crystal & space group & case & method & computed bandgap energy [eV] \\
\hline
C6H5ClN2O2 & Pc, monoclinic & 2 GPa & revPBE0 & 2.7 \\